Calculated properties

With r2SCAN meta-GGA, we obtain for tetragonal AgFePdPt (space group P4mm) an atomic volume of 15 Å3/atom.
With r²SCAN+rVV10, we obtain for AgIn5Se4S4 (space group P-42m) an average Bader charge of Ag of 0.29 e, an average Bader charge of In of 1.22 e, an average Bader charge of Se of -0.70 e and an average Bader charge of S of -0.90 e.
With r2SCAN meta-GGA, we obtain for trigonal BiCaO6Ru (space group P-31c) an average volume of calcium atoms by Bader partitioning of 12.4 Å3, an average volume of bismuth atoms by Bader partitioning of 13.4 Å3, an average volume of ruthenium atoms by Bader partitioning of 9.8 Å3 and an average volume of oxygen atoms by Bader partitioning of 14.6 Å3.
With r2SCAN meta-GGA, we obtain for HfTi5Al3 (space group P63/mcm) a number of 5d electrons per hafnium atom in filled states of 3.2, a hafnium 5d band centre (filled states only, Fermi level at zero) of -1.75 eV, a number of 3d electrons per titanium atom in filled states of 2.9, a titanium 3d band centre (filled states only, Fermi level at zero) of -1.28 eV, a number of 3p electrons per aluminum atom in filled states of 2.6 and an aluminum 3p band centre (filled states only, Fermi level at zero) of -2.27 eV.
Calculations on orthorhombic AlSn2Y2 (space group Immm) with r2SCAN meta-GGA yield a Fermi-level DOS projected onto Y 4d orbitals (per eV per Y atom) of 0.79, a Fermi-level DOS projected onto Al 3p orbitals (per eV per Al atom) of 0.21, a Fermi-level DOS projected onto Sn 5s orbitals (per eV per Sn atom) of 0.020 and a Fermi-level DOS projected onto Sn 5p orbitals (per eV per Sn atom) of 0.22.
Calculations on rhombohedral Rh7Sr3Zn2 (space group R-3m) with r2SCAN meta-GGA yield a real part of the relative permittivity at 633 nm of -12 and an imaginary part of the dielectric function at 633 nm of 24.
With HSE06 hybrid DFT, we obtain for orthorhombic CuF6LiRb (space group Imma) a calculated band gap E_g of 0.5 eV.
With r2SCAN meta-GGA, we obtain for V6MnIn (space group Pm-3) an average vanadium spin moment with its induced spin polarisation included of 0.50 μB and an average manganese spin moment with its induced spin polarisation included of 2.64 μB.
With r2SCAN meta-GGA, we obtain for tetragonal AuGa2Rh4Zn (space group P4/mmm) a maximum ρλ over the transport axes of 11.2 ×10⁻¹⁶ Ω m².
With r2SCAN meta-GGA, we obtain for YSc2Pt9 (space group P4/mmm) a number of 4d electrons per yttrium atom in filled states of 2.2, an yttrium 4d band centre (filled states only, Fermi level at zero) of -3.39 eV, a number of 3d electrons per scandium atom in filled states of 1.8, a scandium 3d band centre (filled states only, Fermi level at zero) of -3.09 eV, a number of 5d electrons per platinum atom in filled states of 9.0 and a platinum 5d band centre (filled states only, Fermi level at zero) of -3.26 eV.
Calculations on trigonal Br6HgScTl (space group P312) with r²SCAN+rVV10 yield a m_e* (DOS) of 1.4 m_0, an effective conduction band density of states (300 K) of 3.9e+19 cm⁻³, an energy of the next conduction band above the lowest one of 0.86 eV, a valence-band hole effective mass of 1.1 m_0, an effective hole mass for density of states calculations of 1.7 m_0 and an effective density of states in the valence band at 300 K of 5.7e+19 cm⁻³.
With r2SCAN meta-GGA, we obtain for rhombohedral Ir3La2Mn (space group R-3m) a plasma energy ħω_p of 2.94 eV, a square root of the mean-square Fermi velocity of 3.14 ×10⁵ m/s, an interconnect figure of merit ρλ of 19.7 ×10⁻¹⁶ Ω m², a minimum unscreened plasma frequency of 2.80 eV, an ω_p,max of 3.20 eV and a ρλ product along the best axis of 17.9 ×10⁻¹⁶ Ω m².